Calculated properties

DFT-r2SCAN gives orthorhombic Ta2NiRh2 (Cmc2_1, No. 36) a wavelength (dip in reflectance) of 600 nm and a reflectance (dip in reflectance) of 47 %.